First-principles data

DFT (r2SCAN) predicts that CaSc2Si2 (P4mm) (remark: doubtful: the gap is so narrow that the bands may be inverted) has a CBM effective mass of 2.14 m0.
mBJ gives Ba3HfTi2O9 (P-3m1) a CBM effective mass of 0.94 m0.